{"compound": "Si(100)(2×1) with two F atoms per dimer (one on each Si)", "system": "etch step (*Si)CF3 → *SiF + CF2(g) (CF2 leaving; once the site has reacted with 2 F2; C in place of the reacting Si atom), computational cell spanning 1.18 nm² in the surface plane", "method": "rev-vdW-DF2//r2SCAN+rVV10", "remark": "r2SCAN+rVV10 missed its lab check on barriers; a lower path may exist; may include the relief of strain in an etched pit; other bonds change too; the saddle covers only part of the step", "reverse activation barrier measured from an intermediate state [eV]": 1.26}